Computed values

La<sub>4</sub>AuI<sub>5</sub> in C2/m, monoclinic | r2SCAN+rVV10 | density: 6.02 g/cm³ | energy above competing phases: 13 meV/atom | cohesive energy: 4.22 eV/atom | states at Fermi level: 0.45 per eV per atom
AgCdVO<sub>4</sub> in Pnma, orthorhombic | hybrid DFT (HSE06) | calculated least direct gap: 3.63 eV